At the r2SCAN+U+rVV10 level, the (121) surface of perovskite scandium chromite shows an electron affinity (semilocal DFT) of 3.30 eV and a semilocal IP of 6.19 eV.